LDA gives tetragonal SnNi4S4 in I-42m, no. 121 a density of electronic states g(E) within roughly 0.2 eV on either side of the Fermi level of 0.785 states/eV per atom. r²SCAN+D3(BJ) predicts that rhombohedral CuSbF6 in R-3, no. 148 has a density of electronic states g(E) within roughly 0.2 eV on either side of the Fermi level of 0.400 states/eV per atom, a largest atomic spin magnetic moment of 0.096 μ_B and an E − E(P3m1) of -42.78 meV atom⁻¹. PBEsol gives Zr3Au5 in P4/mmm a density of electronic states g(E) within roughly 0.2 eV on either side of the Fermi level of 0.645 states/eV per atom. LDA predicts that trigonal Ca2SeF2 in P-3m1, no. 164 has a cell volume per atom of 17.2 Å^3/atom. r2SCAN gives cubic MoCu3 in Fm-3m, no. 225 a cell volume per atom of 12.6 Å^3/atom. r²SCAN+rVV10 gives hexagonal Mn5Ta in P-62m, no. 189 a calculated electronic band gap of 0.00 eV. LDA gives TaTiWMo5 in I4mm (remark: doubtful: it includes the strain energy of another functional's geometry) a formation energy from the elements of -0.13 eV per atom. MS1 gives monoclinic Ca3La6BC2Sn3 in C2/m, no. 12 (remark: doubtful: it includes the strain energy of another functional's geometry) a formation energy from the elements of -0.42 eV per atom.